Relaxed structures from a DFT study of Mo on Al's site in Ga7AlAs8 (F-43m)

They can include metastable forms and reference structures, such as a clean host or a free molecule. Learned potentials proposed many of the starting structures, and made any amorphous part.

A periodic cell (Al3As32Ga28Mo, charge +3), relaxed in DD-RSH-CAM with forces of up to 0.15 eV/Å left:
64
Lattice="0 11.3396 0 -11.3396 0 0 0 0 11.3396" pbc="T T T"
As -7.09 1.417 1.406
As -1.407 1.419 1.407
As -9.919 4.245 1.405
As -4.258 4.256 1.396
As -7.081 7.078 1.396
As -1.42 7.103 1.419
As -9.917 9.928 1.407
As -4.232 9.915 1.419
Ga -8.506 0.005 2.816
Ga -2.822 0.014 2.82
Ga -11.331 2.83 2.817
Ga -5.615 2.794 2.792
Ga -2.782 5.606 2.781
Ga -8.541 5.72 2.792
Ga -11.322 8.514 2.82
Ga -5.731 8.555 2.78
As -9.921 1.415 4.245
As -7.058 4.277 4.239
As -1.42 9.917 4.23
As -4.257 1.402 4.256
As -1.396 4.257 4.257
As -9.933 7.08 4.255
As -7.08 9.939 4.257
As -4.383 6.953 4.383
Ga -2.792 2.795 5.612
Ga -8.541 8.543 5.614
Al -11.337 0 5.666
Ga -5.673 0.009 5.673
Ga -8.526 2.81 5.704
Mo -5.727 5.607 5.723
Ga -11.326 5.664 5.673
Ga -2.78 8.556 5.73
As -7.087 1.409 7.087
As -1.407 1.417 7.089
As -9.927 4.249 7.088
As -4.241 4.28 7.054
As -7.054 7.094 7.053
As -1.397 7.079 7.081
As -9.92 9.93 7.088
As -4.257 9.938 7.081
Ga -8.51 0.008 8.509
Ga -2.817 0.005 8.506
Ga -11.327 2.826 8.509
Ga -5.704 2.811 8.524
Ga -8.525 5.633 8.524
Ga -2.792 5.72 8.541
Ga -11.329 8.518 8.506
Ga -5.616 8.544 8.541
As -9.924 1.41 9.924
As -4.246 1.416 9.92
As -7.088 4.249 9.925
As -1.406 4.245 9.919
As -9.921 7.089 9.921
As -4.256 7.08 9.932
As -7.089 9.93 9.92
As -1.408 9.927 9.915
Ga -11.336 -0.001 11.335
Al -5.666 0 11.338
Ga -8.509 2.826 11.326
Ga -2.817 2.83 11.33
Al -11.337 5.669 11.337
Ga -5.673 5.663 11.325
Ga -8.506 8.519 11.33
Ga -2.821 8.514 11.321

A periodic cell (Al3As32Ga28Mo, charge +3), relaxed in DD-RSH-CAM with forces of up to 0.20 eV/Å left:
64
Lattice="0 11.3396 0 -11.3396 0 0 0 0 11.3396" pbc="T T T"
Al -0.001 5.668 0.001
Al -5.669 11.334 0.001
As -7.078 1.412 1.411
As -1.414 1.413 1.413
As -4.245 4.244 1.403
As -9.924 4.258 1.411
As -7.091 7.091 1.403
As -1.424 7.09 1.422
As -9.923 9.922 1.414
As -4.246 9.912 1.422
Ga -8.501 0.01 2.817
Ga -2.825 0.007 2.825
Ga -11.326 2.835 2.817
Ga -5.644 2.822 2.811
Ga -8.514 5.693 2.811
Ga -2.82 5.662 2.818
Ga -11.328 8.51 2.825
Ga -5.673 8.516 2.818
As -4.25 1.411 4.249
As -7.099 4.237 4.229
As -1.404 4.245 4.243
As -9.925 7.085 4.25
As -7.09 9.932 4.243
As -1.423 9.912 4.245
As -9.939 1.397 4.251
As -4.266 7.069 4.266
Ga -2.811 2.822 5.642
Ga -8.514 8.525 5.642
Ga -5.657 0.003 5.656
Ga -8.521 2.815 5.667
Mo -5.693 5.643 5.693
Ga -11.333 5.679 5.656
Ga -2.82 8.516 5.674
Al -0.002 11.333 5.669
As -7.094 1.406 7.093
As -1.411 1.412 7.078
As -9.93 4.241 7.093
As -4.229 4.237 7.098
As -7.1 7.107 7.098
As -1.403 7.091 7.089
As -9.923 9.923 7.079
As -4.245 9.933 7.089
Ga -8.506 0.001 8.506
Ga -2.818 0.01 8.5
Ga -11.335 2.83 8.505
Ga -5.667 2.816 8.519
Ga -8.52 5.668 8.519
Ga -2.811 5.693 8.513
Ga -11.327 8.518 8.5
Ga -5.642 8.525 8.513
As -9.923 1.413 9.922
As -4.252 1.398 9.937
As -7.094 4.241 9.929
As -1.412 4.258 9.923
As -9.937 7.085 9.936
As -4.251 7.084 9.924
As -7.079 9.923 9.922
As -1.413 9.923 9.922
Ga -11.334 0.002 11.334
Ga -8.506 2.83 11.336
Ga -2.817 2.835 11.325
Ga -5.657 5.678 11.333
Ga -8.501 8.518 11.325
Ga -2.825 8.51 11.327

A periodic cell (Al3As32Ga28Mo, charge -3), relaxed in DD-RSH-CAM:
64
Lattice="0 11.3396 0 -11.3396 0 0 0 0 11.3396" pbc="T T T"
Ga -8.496 2.84 0.002
Ga -2.84 2.83 0.009
Ga -8.506 8.495 0.009
Ga -2.848 8.488 0.012
As -7.075 1.402 1.406
As -1.426 1.407 1.425
As -4.273 4.228 1.426
As -9.933 4.261 1.406
As -7.108 7.062 1.426
As -1.399 7.068 1.399
As -9.929 9.91 1.425
As -4.268 9.937 1.4
Ga -0.011 2.83 2.84
Ga -2.817 5.631 2.815
Ga -5.704 8.519 2.815
Ga -0.012 8.489 2.847
Ga -8.505 11.325 2.84
Ga -2.847 11.324 2.847
Ga -5.738 2.861 2.896
Ga -8.475 5.597 2.897
As -4.089 7.246 4.086
As -9.928 1.407 4.234
As -4.249 1.421 4.249
As -9.915 7.087 4.249
As -1.428 4.227 4.272
As -7.108 9.908 4.273
As -1.399 9.937 4.269
As -6.997 4.338 4.404
Mo -5.489 5.847 5.49
Ga -8.485 2.851 5.625
Al -11.328 0.008 5.657
Ga -5.671 0.001 5.67
Ga -2.897 2.861 5.739
Ga -11.334 5.665 5.67
Ga -8.475 8.438 5.739
Ga -2.817 8.519 5.701
As -4.405 4.337 6.999
As -6.999 6.931 6.999
As -7.087 1.431 7.086
As -1.405 1.403 7.074
As -9.905 4.249 7.086
As -1.427 7.063 7.106
As -9.933 9.93 7.074
As -4.273 9.908 7.106
Ga -5.627 2.849 8.486
Ga -0.002 2.84 8.495
Ga -2.897 5.598 8.474
Ga -8.487 5.709 8.486
Ga -5.738 8.439 8.475
Ga -0.011 8.495 8.503
Ga -8.496 11.334 8.495
Ga -2.84 11.325 8.504
As -9.919 1.417 9.918
As -4.235 1.405 9.928
As -7.088 4.248 9.903
As -1.406 4.261 9.932
As -9.93 7.101 9.928
As -4.249 7.087 9.915
As -7.075 9.93 9.932
As -1.426 9.909 9.928
Al -5.658 0.007 11.328
Al -11.329 5.678 11.328
Ga -5.671 5.665 11.333
Ga 0 11.336 11.338

A periodic cell (Al3As32Ga28Mo, charge -1), relaxed in DD-RSH-CAM:
64
Lattice="0 11.3396 0 -11.3396 0 0 0 0 11.3396" pbc="T T T"
Ga -8.497 2.837 0.005
Ga -5.669 5.664 -0.001
As -7.077 1.408 1.415
As -1.417 1.42 1.415
As -4.257 4.247 1.428
As -9.922 4.26 1.415
As -7.08 7.09 1.419
As -1.395 7.089 1.396
As -9.923 9.915 1.414
As -4.241 9.943 1.391
Ga -2.837 0.007 2.836
Ga -0.002 2.837 2.841
Ga -8.489 5.665 2.849
Ga -2.808 5.673 2.811
Ga -11.329 8.493 2.841
Ga -5.658 8.539 2.813
Ga -8.504 11.331 2.836
Ga -5.696 2.847 2.863
As -9.945 1.389 4.246
As -4.162 7.178 4.161
As -1.391 9.943 4.239
As -4.254 1.419 4.257
As -1.43 4.243 4.259
As -7.104 4.257 4.315
As -9.911 7.082 4.262
As -7.095 9.912 4.259
Mo -5.583 5.71 5.565
Ga -8.527 2.813 5.655
Ga -2.866 2.85 5.707
Ga 0 5.662 5.668
Ga -8.478 8.469 5.713
Ga -2.811 8.537 5.655
Ga -5.673 11.335 5.67
Al -0.001 11.335 5.665
As -7.086 1.423 7.086
As -1.411 1.408 7.078
As -9.917 4.249 7.087
As -4.324 4.273 7.094
As -7.051 6.986 7.056
As -1.418 7.09 7.08
As -9.923 9.93 7.077
As -4.256 9.915 7.091
Ga -8.498 0.002 8.498
Ga -5.656 2.821 8.52
Ga -0.001 2.837 8.496
Ga -8.506 5.677 8.507
Ga -2.85 5.663 8.485
Ga -11.335 8.502 8.501
Ga -5.703 8.471 8.476
Ga -2.835 11.333 8.503
As -9.917 1.422 9.918
As -4.248 1.393 9.939
As -7.089 4.248 9.919
As -1.415 4.259 9.918
As -9.934 7.083 9.932
As -4.261 7.082 9.91
As -7.076 9.927 9.919
As -1.417 9.915 9.925
Ga -11.335 0.002 11.335
Ga -2.841 2.837 11.338
Al -11.337 5.671 11.335
Ga -8.5 8.501 11.333
Ga -2.841 8.492 11.332
Al -5.666 11.337 11.338

A periodic cell (Al3As32Ga28Mo, net moment 1 μB), relaxed in DD-RSH-CAM:
64
Lattice="0 11.3396 0 -11.3396 0 0 0 0 11.3396" pbc="T T T"
Al -0.008 5.675 0.006
Al -5.662 11.332 0.003
As -7.079 1.414 1.407
As -1.416 1.416 1.411
As -9.927 4.256 1.403
As -4.242 4.258 1.409
As -7.084 7.086 1.414
As -1.412 7.093 1.413
As -9.916 9.925 1.411
As -4.248 9.92 1.414
Ga -8.498 0.001 2.833
Ga -2.834 0.001 2.833
Ga -11.337 2.836 2.829
Ga -5.646 2.828 2.822
Ga -8.507 5.669 2.828
Ga -2.827 5.675 2.832
Ga -11.33 8.505 2.83
Ga -5.67 8.505 2.831
As -9.941 1.397 4.247
As -7.085 4.237 4.248
As -1.411 4.253 4.246
As -7.084 9.922 4.249
As -1.412 9.922 4.241
As -4.249 1.416 4.255
As -9.918 7.086 4.252
As -4.261 7.071 4.265
Ga -5.67 0 5.668
Ga -8.523 2.816 5.655
Ga -2.822 2.831 5.667
Ga -11.335 5.667 5.667
Mo -5.693 5.655 5.675
Ga -8.505 8.508 5.67
Ga -2.827 8.503 5.659
Al -0.008 11.327 5.66
As -7.088 1.423 7.08
As -1.399 1.411 7.08
As -9.914 4.252 7.084
As -4.247 4.261 7.075
As -7.08 7.086 7.094
As -1.41 7.09 7.082
As -9.928 9.932 7.08
As -4.242 9.926 7.077
Ga -8.498 0.002 8.496
Ga -2.831 0.006 8.498
Ga -11.327 2.835 8.5
Ga -5.669 2.828 8.507
Ga -8.519 5.678 8.517
Ga -2.822 5.672 8.504
Ga -11.337 8.506 8.501
Ga -5.647 8.514 8.506
As -9.912 1.417 9.918
As -4.255 1.41 9.927
As -7.087 4.254 9.914
As -1.4 4.255 9.922
As -9.939 7.086 9.935
As -4.25 7.081 9.92
As -7.08 9.927 9.921
As -1.417 9.924 9.919
Ga -11.335 0.002 11.333
Ga -8.498 2.839 11.334
Ga -2.83 2.838 11.33
Ga -5.67 5.668 11.335
Ga -8.499 8.502 11.333
Ga -2.834 8.502 11.334

A periodic cell (Al3As32Ga28Mo, net moment 3 μB), relaxed in DD-RSH-CAM:
64
Lattice="0 11.3396 0 -11.3396 0 0 0 0 11.3396" pbc="T T T"
Ga -8.501 2.832 0.002
Al -0.003 5.671 0.002
Al -5.663 11.333 0.001
As -7.079 1.41 1.414
As -1.411 1.426 1.411
As -9.925 4.255 1.413
As -4.248 4.26 1.418
As -7.077 7.086 1.419
As -1.394 7.096 1.393
As -9.91 9.925 1.411
As -4.241 9.941 1.394
Ga -8.502 0 2.84
Ga -2.826 0.004 2.825
Ga -11.335 2.832 2.84
Ga -5.661 2.839 2.837
Ga -8.497 5.672 2.837
Ga -2.802 5.684 2.803
Ga -11.331 8.51 2.825
Ga -5.651 8.53 2.806
As -4.247 1.413 4.249
As -1.417 4.259 4.247
As -9.922 7.089 4.248
As -4.174 7.157 4.178
As -7.076 9.917 4.249
As -1.394 9.942 4.239
As -9.941 1.394 4.258
As -7.115 4.22 4.286
Mo -5.639 5.704 5.629
Ga -5.669 0.001 5.668
Ga -8.534 2.804 5.676
Ga -2.836 2.841 5.661
Ga -11.334 5.667 5.668
Ga -8.497 8.498 5.663
Ga -2.802 8.531 5.651
Al -0.003 11.333 5.664
As -7.091 1.412 7.088
As -1.416 1.41 7.079
As -9.927 4.245 7.091
As -4.285 4.229 7.107
As -7.113 7.049 7.114
As -1.416 7.088 7.075
As -9.925 9.921 7.08
As -4.247 9.917 7.075
Ga -2.843 0.001 8.503
Ga -5.677 2.81 8.525
Ga -0.004 2.831 8.504
Ga -8.533 5.659 8.53
Ga -2.836 5.675 8.495
Ga -11.335 8.495 8.503
Ga -5.661 8.499 8.496
Ga -8.501 11.332 8.503
As -9.919 1.416 9.919
As -4.262 1.398 9.937
As -7.09 4.247 9.924
As -1.416 4.256 9.925
As -9.94 7.077 9.941
As -4.247 7.087 9.922
As -7.079 9.92 9.926
As -1.412 9.925 9.909
Ga -11.337 -0.001 11.336
Ga -2.843 2.832 11.334
Ga -5.669 5.667 11.334
Ga -8.503 8.494 11.335
Ga -2.826 8.51 11.331

A periodic cell (Al3As32Ga28Mo, charge +1, net moment 2 μB), relaxed in HSE06:
64
Lattice="0 11.3396 0 -11.3396 0 0 0 0 11.3396" pbc="T T T"
Ga -11.338 0.004 0.002
Ga -5.672 5.673 0.002
Al -0.01 5.679 0.015
Ga -2.829 8.513 0.004
Al -5.66 11.333 0.014
As -7.086 1.423 1.414
As -1.414 1.42 1.418
As -9.92 4.253 1.412
As -4.245 4.259 1.407
As -7.086 7.099 1.409
As -1.425 7.097 1.429
As -9.922 9.928 1.419
As -4.244 9.918 1.427
Ga -8.505 0.01 2.832
Ga -2.829 0.002 2.834
Ga -11.332 2.836 2.832
Ga -5.634 2.823 2.814
Ga -8.522 5.707 2.812
Ga -2.827 5.657 2.831
Ga -5.685 8.516 2.83
Ga 0 8.512 2.833
As -7.102 4.242 4.227
As -1.403 4.259 4.249
As -7.083 9.938 4.249
As -1.423 9.917 4.248
As -9.932 1.409 4.254
As -4.252 1.41 4.256
As -9.929 7.09 4.256
As -4.278 7.064 4.283
Ga -2.811 2.823 5.638
Ga -8.52 8.534 5.639
Ga -5.672 0.006 5.676
Ga -8.528 2.815 5.684
Mo -5.708 5.637 5.709
Ga -11.338 5.673 5.676
Ga -2.825 8.516 5.689
Al -0.011 11.333 5.663
As -7.088 1.421 7.092
As -1.41 1.423 7.09
As -4.224 4.244 7.104
As -9.921 4.257 7.09
As -7.1 7.119 7.104
As -1.404 7.099 7.091
As -9.922 9.935 7.089
As -4.245 9.937 7.088
Ga -8.506 0.008 8.51
Ga -2.828 0.011 8.509
Ga -11.333 2.837 8.508
Ga -5.68 2.815 8.531
Ga -8.526 5.662 8.53
Ga -2.808 5.707 8.526
Ga -11.331 8.516 8.511
Ga -5.635 8.533 8.525
As -9.922 1.421 9.926
As -4.25 1.41 9.936
As -7.085 4.256 9.925
As -1.408 4.254 9.924
As -9.933 7.09 9.937
As -4.252 7.09 9.934
As -7.086 9.934 9.926
As -1.416 9.929 9.925
Ga -8.503 2.837 11.336
Ga -2.828 2.837 11.337
Ga -8.508 8.515 11.335
